Computed values

Pd adatom on Ag(111) / transition-state theory on RPBE with r2SCAN+rVV10's prefactor (remark: the same calculation in r2SCAN+rVV10 missed its lab check on barriers; only a scale, as the barrier is under 3 kT) / site-to-site jump frequency per path along the easiest direction at 25 °C 3.3e+11 s⁻¹ / site-to-site jump frequency per path along the easiest direction at 100 °C 4.7e+11 s⁻¹ / site-to-site jump frequency per path along the easiest direction at 250 °C 7.1e+11 s⁻¹ / site-to-site jump frequency per path along the easiest direction at 400 °C 8.8e+11 s⁻¹
reaction vtms* → Si(CH3)3* + CH2CH* on Al-terminated θ-CuAl2(001), vtms: vinyltrimethylsilane, SiC5H12 / rev-vdW-DF2 (remark: this method missed its lab check) / transition-state energy relative to the adsorbed reactant 1.16 eV / apparent activation barrier, referenced to the gas-phase reactant -0.32 eV